MgSnN2 in P3m1
functional: GGA-PBE
V/N: 14.5 Å³/atom

CrOsO6 in P4/mbm, -1% equibiaxial strain in (001)
functional: r²SCAN
V/N: 11.7 Å³/atom

TiRuBi in P-62m, at 2 GPa
functional: PET-OMAD-S (machine-learned potential)
V/N: 18.1 Å³/atom

Pb2SbVO6 in Amm2
functional: GGA-PBEsol
remark: doubtful: the run may have ended in a false, metastable or unconverged electronic or spin state
heat of formation: -1.59 eV/atom

ordered RuGe0.25Si0.75 in R3, +2% equibiaxial strain in (0001)
functional: PET-OMAD-S (machine-learned potential)
lowest ω_opt(Γ) (< 0 if imaginary): 128.1 cm^-1

AlBN2 in Amm2, at 1 GPa
functional: r²SCAN
directionally averaged hole effective mass (harmonic mean): 1.712 m₀

Cs2PtCl3F3 in Fmm2
functional: GGA-PBEsol
V/N: 25.6 Å³/atom

Sr2NiReO6 in Fm-3m
functional: GGA-PBEsol
remark: doubtful
DOS within ~0.2 eV of EF: 0.605 states/eV per atom
maximum local spin moment: 1.539 Bohr magnetons

In4Ga2As3Sb3 in C2, +1.2% uniaxial strain along [001]
functional: PET-OMAD-S+D3(BJ) (machine-learned potential)
V/N: 28.3 Å³/atom

CdHgZnS3 in P3m1
functional: GGA-PBEsol
density ρ: 5.699 g/cm³
mean NN distance: 2.424 Å
lattice constant a: 4.006 Å
c-axis length: 9.947 Å
mean bond length between the S site and its 4 nearest neighbours: 2.468 Å

δ-MoN in P63mc, +3.6% uniaxial strain along [0001]
functional: GGA-PBEsol
average Poisson strain: -0.985 %

Bi2SbTe3 in P3m1
functional: HSE
remark: doubtful: the gap is so narrow that the bands may be crossed or inverted
calculated minimum direct energy gap: 0.096 eV

ordered Ge0.5Si2.5N4 in Pm
functional: GGA-PBEsol
directionally averaged hole effective mass (harmonic mean): 1.070 m₀

TiO2 in P42/nmc, on the lattice of ZrO2
functional: GGA-PBEsol
remark: doubtful
lowest ω_opt(Γ) (< 0 if imaginary): -129.1 cm^-1

VSnS4 in C2/m, uniaxial strain ∥ [001]: +2.4%
functional: PBE+D3(BJ)
longest V–X distance (X = first-shell neighbor): 2.396 Å
average Poisson strain: -0.890 %

CsGeI2Br in Pmmm, -1% equibiaxial strain in (001)
functional: r²SCAN
lowest ω_opt(Γ) (< 0 if imaginary): -108.7 cm^-1